Computed values

Q: What does r²SCAN shifted to the HSE06 gap give for NpK₃O₂F₅ (I4₁/amd, no. 141)?
A: The refractive index at long wavelengths is 1.53, the electronic permittivity is 2.34, the refractive index at 589 nm is 1.54, the birefringence at long wavelengths is 0.064, the birefringence at 589 nm is 0.064 and the Abbe number is 58.